Crystal; Symmetry; Case; Functional; Remark; Result
tetragonal ordered Hf0.875Zr0.125O2 (101) surface; I-4m2; terminated by 2 O, with 2 O and 4 Hf beneath, from the bulk band edges; HSE06; -; electron affinity 2.02 eV
AlV3O9; C2/c; (001) surface, ending in half a plane of AlO over O; r2SCAN; -; "vertical relaxation of surface oxygen (negative towards the centre of the slab) -0.18 angstrom; vertical relaxation of surface aluminum (negative towards the centre of the slab) -0.74 angstrom"
tetragonal ordered Zr0.75Ti0.25O2; I-42m; Eu atom occupying a Zr lattice site (Eu_Zr), 2a (0, 0, 0); r2SCAN with HSE06 band edges; -; "number of unpaired spins in charge state 0 5; number of unpaired spins in charge state -1 6; number of unpaired spins in charge state -2 7"
hexagonal S2V; P63mc; -; r2SCAN+rVV10; -; atomic volume 17.6 Å^3/atom
tetragonal DyNbO4; I41/a; Dy vacancy (V_Dy); r2SCAN with HSE06 band edges; "further charges may be stable; 4f levels left out"; "(-1/-2) CTL above the VBM 1.27 eV; (-1/-2) CTL below the CBM 4.18 eV; (-2/-3) CTL above the VBM 1.31 eV; (-2/-3) CTL below the CBM 4.15 eV"
Cr2VTe4; C2/m; -; r2SCAN; -; atomic volume 25.1 Å^3/atom
hafnon (HfO4Si); -; N atom occupying an O lattice site (N_O); PBE0; -; "metastable (+4/+3) CTL above the VBM 1.65 eV; metastable (+3/+2) CTL above the VBM 1.00 eV"
tetragonal Ba4Sb4Ti; P42/nmc; O atom occupying a Sb lattice site (O_Sb); HSE06; -; "(+1/0) CTL above the VBM 0.97 eV; (+1/0) CTL below the CBM 0.12 eV"
Cu2TcCl6; R-3; -; r2SCAN+rVV10; -; atomic volume 21.1 Å^3/atom
monoclinic HfO2; -; Sc atom occupying a Hf lattice site complexed with a Sn atom occupying a Hf lattice site (Sc_Hf–Sn_Hf); PBE0; -; "binding energy of the complex for Sc_Hf^{0} + Sn_Hf^{0} ⇌ (Sc_Hf-Sn_Hf)^{0} (energy cost of separating the pair) 0.02 eV; binding energy of the complex for Sc_Hf^{-1} + Sn_Hf^{0} ⇌ (Sc_Hf-Sn_Hf)^{-1} (energy cost of separating the pair) 0.03 eV; binding energy of the complex for Sc_Hf^{-1} + Sn_Hf^{-2} ⇌ (Sc_Hf-Sn_Hf)^{-3} (energy cost of separating the pair) -0.26 eV"
cubic Co2FeGa (110) surface; Fm-3m; Co2FeGa-terminated, with Co2FeGa beneath; r2SCAN; -; directionally averaged tensile surface stress 1.9 N/m
rhombohedral CrN2Sc (11-26) surface; R-3m; N-terminated, with ScCr beneath, from the bulk band edges; r2SCAN; -; valence band maximum below the vacuum level 4.22 eV